Within hybrid DFT (HSE06), a Si atom (bonded to 2 N at 1.84 to 1.85 Å and 2 Si at 2.35 to 2.54 Å; 1.5 Å from the defect's centre; 1.4 Å into the amorphous Si4O5N2 from the interface) at an N vacancy (charge +1; 1.6 Å into the amorphous Si4O5N2 from the interface) in a stack of Si4O5N2 on Si(001) (remark: one small model of the interface) is found to have an IAO atomic charge of silicon in the electronic ground state of 0.75 e.